Calculated properties

tri-α-PbO2-type ZnTa2O6, tungsten-on-tantalum substitution, crystallographic site 4c, frac. coords. [0, 0.44, 0.25] by HSE06 hybrid DFT (remark: further charges may be stable) -> (+/0) donor level above the valence band 3.70 eV, (+/0) donor level below the conduction band 0.95 eV
triclinic C10H8N14Zn [P-1], (010) surface, terminated by N (out of 3 N), with N (out of HN2), a half layer of H, HN (out of HN2), 2 N (out of 3 N) and H beneath, from the bulk band edges by r²SCAN+rVV10 -> VBM depth below vacuum 5.65 eV
AuGa5Te8 [C2], (100) surface, ending in half a plane of Te over Ga by r²SCAN+rVV10 -> azimuthally averaged tensile surface stress 0.4 N/m
monoclinic ordered Hf0.5Zr0.5O2 [Pc], yttrium-on-hafnium substitution complexed with an yttrium-on-zirconium substitution, atomically ordered alloy by HSE06 hybrid DFT (remark: shallow levels aren't counted) -> lowest stable charge state -2 e
SrIn2Se4 [Fddd], Sr on In's site, site 32h at 0.09 0.0 0.95, in the growth that favours it most by r²SCAN+rVV10 with HSE06 band edges (remark: further charges may be stable) -> E_f(q = 0, EF = E_VBM) 1.80 eV, E_f(q = -1, EF = E_VBM) 2.62 eV
MgAgAs-type ScAuSn, (110) surface, ScAuSn-terminated, with ScAuSn beneath, from the bulk band edges by r2SCAN meta-GGA -> VBM depth below vacuum 4.31 eV
tetragonal BaIn4 [I4/mmm], single silicon impurity atom by r2SCAN meta-GGA (remark: it replaces In; with a chemical potential of -0.3 eV for the replaced atom) -> dissolution energy from the elemental solute 0.51 eV
Ag(NH3)Br [P21/m], (100) surface, ending in Br over 2 H by r²SCAN+rVV10 -> surface energy σ 0.31 J m-2
InAs, hafnium-on-indium substitution, growth conditions most conducive to defect formation by r²SCAN+rVV10 with HSE06 band edges (remark: further charges may be stable) -> energy of defect formation with the Fermi level at the gap centre 1.16 eV
HgCd7Te8 [F-43m], (110) surface, ending in HgCd3Te4 over Cd4Te4, from the bulk band edges by HSE06 hybrid DFT -> VBM depth below vacuum 5.70 eV
orthorhombic AuSbSe [Pca21] by r²SCAN+rVV10 -> E_exf 25.8 meV Å⁻², per-atom exfoliation energy 161 meV atom⁻¹, ionisation energy I of the free-standing layer 5.23 eV
α-Mg3Bi2 [P-3m1], (0001) surface, ending in half a plane of Mg over Bi by r²SCAN+rVV10 -> outward relaxation of surface Mg atoms relative to the slab center -1.09 Å